Simulation summary

DFT-HSE06 gives the V_Cd defect in CsErCdTe3 (space group Cmcm) (remark: 4f levels left out) a (2−/0) CTL above the VBM of 0.69 eV and a (2−/0) CTL below the CBM of 1.51 eV.
DFT-HSE06 gives interstitial H in Li5TaO5 (space group C2/m) a (−/+) CTL above the VBM of 3.30 eV and a (−/+) CTL below the CBM of 2.06 eV.
r²SCAN with HSE06 band edges predicts that the V_N defect in Ga3AlN4 (space group Cm) (position 2a, x/a = 0.44, y/b = 0, z/c = 0.77) has a (−/0) CTL above the VBM of 3.40 eV and a (−/0) CTL below the CBM of 0.32 eV.
DFT-HSE06 predicts that the F_S defect in Rb2GeS3 (space group C2/m) (4i position, fractional coordinates 0.39, 0, 0.59) has a (−/+) CTL above the VBM of 2.33 eV and a (−/+) CTL below the CBM of 1.06 eV.
r²SCAN with HSE06 band edges gives O vacancy in Ge(SO3)2 (space group P21/c) (site 4e at 0.28 0.17 0.97) a (+/2+) CTL above the VBM of 1.15 eV, a (+/2+) CTL below the CBM of 3.92 eV, a (0/+) CTL above the VBM of 2.25 eV, a (0/+) CTL below the CBM of 2.82 eV, a (−/0) CTL above the VBM of 4.01 eV and a (−/0) CTL below the CBM of 1.06 eV.
DFT-HSE06 predicts that the As_B defect in cristobalite-type BAsO4 (remark: further charges may be stable) has a (0/2+) CTL above the VBM of 3.03 eV and a (0/2+) CTL below the CBM of 3.83 eV.
r²SCAN with HSE06 band edges gives the O_As defect in Ca3Ge2As4 (space group P21/c) (4e Wyckoff site, (x, y, z) = (0.0, 0.56, 0.75)) a (−/+) CTL above the VBM of 0.55 eV and a (−/+) CTL below the CBM of 0.67 eV.
DFT-HSE06 predicts that the Li_Ge defect in Li4GeO4 (space group Cmcm) has a (3−/2−) CTL above the VBM of 4.22 eV and a (3−/2−) CTL below the CBM of 1.97 eV.
r²SCAN with HSE06 band edges predicts that Ti on Ta's site in LiTa3O8 (space group C2/c) (site 8f at 0.24 0.09 0.75) has a (2+/3+) CTL above the VBM of 0.76 eV, a (2+/3+) CTL below the CBM of 4.18 eV, a (+/2+) CTL above the VBM of 0.76 eV, a (+/2+) CTL below the CBM of 4.18 eV, a (−/+) CTL above the VBM of 1.16 eV and a (−/+) CTL below the CBM of 3.78 eV.
r²SCAN with HSE06 band edges gives the Mg_Y defect in CaY2O4 (space group Cmcm) a (−/0) CTL above the VBM of 1.16 eV and a (−/0) CTL below the CBM of 3.56 eV.
r²SCAN with HSE06 band edges gives the H_i defect in SrMgSbF (space group P4/nmm) a (−/+) CTL above the VBM of 0.61 eV and a (−/+) CTL below the CBM of 1.07 eV.
DFT-HSE06 gives the P_Si defect in SiSe2 (space group P21/c) (4e Wyckoff site, (x, y, z) = (0.36, 0.2, 0.36)) a (0/+) CTL above the VBM of 1.74 eV, a (0/+) CTL below the CBM of 1.50 eV, a (−/0) CTL above the VBM of 1.98 eV and a (−/0) CTL below the CBM of 1.26 eV.